TiNiAl$_{4}$ (No. 24) by HSE06 => electronic DOS in a window of about ±0.4 eV centered on the Fermi energy 0.368 states/eV per atom
MnFe$_{5}$Ni$_{2}$ (No. 123) by r2SCAN => electronic DOS in a window of about ±0.4 eV centered on the Fermi energy 0.853 states/eV per atom, spin polarization near E$_{F}$ -65.90 %, largest atomic spin magnetic moment 3.219 μB, energy difference ΔE with respect to the I4/mmm ordered configuration -1.979 meV atom⁻¹
Ti2Co8Zn3InGa2 (I4/mmm) by PBEsol => electronic DOS in a window of about ±0.4 eV centered on the Fermi energy 0.505 states/eV per atom
Ru$_{2}$NiRhAl$_{2}$ (No. 99), at 5 GPa by WC => electronic DOS in a window of about ±0.4 eV centered on the Fermi energy 0.866 states/eV per atom
TiW$_{3}$Co$_{8}$ (No. 156) by r2SCAN => electronic DOS in a window of about ±0.4 eV centered on the Fermi energy 1.116 states/eV per atom, spin polarization near E$_{F}$ -24.90 %, largest atomic spin magnetic moment 1.593 μB
Ta4MoRuC2N4 (Cm), +1.5% biaxial strain in the (001) plane by AM05 => electronic DOS in a window of about ±0.4 eV centered on the Fermi energy 0.443 states/eV per atom, energy relative to the unstrained structure 6.995 meV atom⁻¹, avg. in-plane stress (+ = tension) 6.356 GPa
Sc$_{3}$CoAg$_{2}$ (No. 65), +2.4% biaxial strain in the (001) plane by r2SCAN+rVV10 => electronic DOS in a window of about ±0.4 eV centered on the Fermi energy 0.723 states/eV per atom, energy relative to the unstrained structure 8.317 meV atom⁻¹, avg. in-plane stress (+ = tension) 3.077 GPa
La3Cu7Pd2 (R-3m) by r2SCAN => electronic DOS in a window of about ±0.4 eV centered on the Fermi energy 0.543 states/eV per atom
CaLaScCu$_{6}$ (No. 191), on the lattice of CaLaGdCu6 by PBEsol => electronic DOS in a window of about ±0.4 eV centered on the Fermi energy 0.675 states/eV per atom
NbCo$_{6}$Cu$_{5}$ (No. 65) by PBEsol => electronic DOS in a window of about ±0.4 eV centered on the Fermi energy 1.132 states/eV per atom, spin polarization near E$_{F}$ -60.96 %, G$_{Hill}$ 78.79 GPa, VRH Young's modulus 209.4 GPa, largest atomic spin magnetic moment 1.282 μB, Poisson's ratio (Voigt–Reuss–Hill average) 0.329
ZrMn$_{6}$AlIn$_{3}$Sn$_{2}$ (No. 187), spins ferromagnetic by optB88-vdW => electronic DOS in a window of about ±0.4 eV centered on the Fermi energy 0.933 states/eV per atom, spin polarization near E$_{F}$ 3.25 %, largest atomic spin magnetic moment 2.114 μB
Co$_{2}$PtAl$_{4}$ (No. 160), R3m order with 75% unlike pairs by BEEF-vdW => electronic DOS in a window of about ±0.4 eV centered on the Fermi energy 0.451 states/eV per atom